DFT results

Cu2In2TeS3 (C2) by r2SCAN meta-GGA -> density 5.19 g/cm³, formation energy ΔEcp relative to the most competing phases 29 meV atom⁻¹, cohesive energy Ec 3.50 eV/atom